Simulation summary

transition-state theory on rev-vdW-DF2//r²SCAN+rVV10 predicts that Si2Cl6 adsorbed on a full inhibitor layer of butanethiol (bound by BuSH → C4H9S* + ½ H2; 5.6 per nm²), less one molecule per cell, on clean TiN (100) facet (lateral cell area 1.78 nm², under 10 Pa of gas) (remark: not checked against measurements; the reference layer relaxed to a lower form; with estimated vibrations) has a log₁₀ of the equilibrium fractional surface coverage of the undissociated molecule at 400 °C, reactions excluded of -10.8.

transition-state theory on r²SCAN+rVV10 predicts that (cyclopentadienyl)trimethoxohafnium adsorbed on a full inhibitor layer of aniline (bound by aniline + OH* → C6H6N* + H2O; 4.2 per nm²), less one molecule per cell, on amorphous HfO2 with 6.7 OH per nm² (1.19 nm² cell, gas at 10 Pa) (remark: not checked against measurements; it binds more strongly between the inhibitors; one patch of a glass that a learned potential made; rates may be too high at low temperature; with estimated vibrations) has a log₁₀ of the equilibrium fractional surface coverage of the undissociated molecule at 250 °C, reactions excluded of -5.8.